Sr₂Pd₃P₃ [Immm] by r²SCAN -> dNN(P–P) 2.26 Å, shortest Pd–P distance 2.41 Å, shortest Sr–Pd distance 3.14 Å, shortest Sr–P distance 3.18 Å